Simulation summary

At the DFT-HSE06 level, the (1 1 0) facet of monoclinic Ta$_{9}$Nb$_{2}$ intermetallic (space group #12) (8.9 Å thick) shows a mean density of states in a window of roughly ±0.2 eV centred on E$_{F}$ of 0.877 states/eV per atom.
At the BEEF-vdW level, a P atom occupying a B lattice site in orthorhombic ruthenium diboride (sublattice concentration 1/16) shows a mean density of states in a window of roughly ±0.4 eV centred on E$_{F}$ of 0.289 states/eV per atom.
According to DFT (LDA), tetragonal Li$_{2}$HgSiSe$_{4}$ (space group #121) has a calculated largest energy gap near the Fermi level of 1.085 eV and a calculated energy gap between occupied and unoccupied states of 1.085 eV.
At the HSE12 level, WIr2In (space group P4/mmm) shows a calculated band gap E$_{g}$ of 0.00 eV.
At the DFT-HSE06 level, substitutional cobalt on the platinum site in Al1 Bi1 Pt2 Zr2 (space group Fdd2) (1 in 8) (remark: doubtful: the k-mesh, or the interpolation on it, may be too coarse) shows a calculated largest energy gap near the Fermi level of 1.126 eV.
At the DFT-PBEsol level, a Te atom occupying an I lattice site in cubic Rb$_{3}$OI (space group #221) (sublattice concentration 1/7) shows an energy of substitution of 1.00 eV.
At the DFT-HSE06 level, the (1 1 0) facet of tetragonal ordered In$_{0.6}$Ga$_{0.4}$Te (space group #139) (9.1 Å thick) (remark: doubtful) shows a mean density of states in a window of roughly ±0.2 eV centred on E$_{F}$ of 0.346 states/eV per atom.
According to r2SCAN+D3(BJ), rhombohedral Y$_{8}$SiAs$_{4}$S$_{3}$ (space group #166) has a mean density of states in a window of roughly ±0.4 eV centred on E$_{F}$ of 0.221 states/eV per atom.
At the PET-OMat-S (machine-learned potential) level, orthorhombic ZrTiNi$_{2}$InSb (space group #43) shows a bulk modulus B of 116 GPa.
According to MACE-MPA-0 (machine-learned potential), a Ga atom occupying an In lattice site in hexagonal Hf$_{6}$RuIn$_{2}$ intermetallic (space group #189) (sublattice concentration 1/6) has an energy of substitution of -0.69 eV.
At the DFT-HSE06 level, the (11-20) facet of hexagonal YScCS (space group #186) (5.3 Å thick) shows a calculated band gap E$_{g}$ of 1.12 eV.
At the DFT-PBEsol level, cubic TiTaW$_{2}$ intermetallic (space group #216) shows an elastic stiffness constant C$_{44}$ of 79.24 GPa, a Poisson's ratio ν$_{H}$ in the Hill approximation of 0.344, a longitudinal wave speed c$_{L}$ in a polycrystal of 4.729 km s⁻¹, an isotropic aggregate V$_{S}$ of 2.307 km s⁻¹ and a Debye temperature from elastic constants of 306.0 K.
According to DFT-r2SCAN, the (1 1 0) facet of cubic PtPS (space group #198) (8.2 Å thick) has a calculated band gap E$_{g}$ of 0.00 eV.
According to DFT-PBEsol, Se substituting for B (9-fold site) in Nb3B4 (space group C2/m) (1 in 20) has an energy of substitution of 4.57 eV.
At the PBEsol+SOC level, the (10-10) facet of hexagonal Ta$_{2}$CoAl$_{3}$ intermetallic (space group #194) (4.4 Å thick) shows a total magnetic moment per atom of 0.11 μ_B/atom.
At the PBEsol+U level, a neutral O vacancy (next to 1 Co and 1 V) in K2CoV2O7 (space group P-421m) (24-atom cell) shows a net spin magnetic moment per cell of 6 Bohr magnetons and a largest local magnetic moment (spin contribution) of 2.674 Bohr magnetons.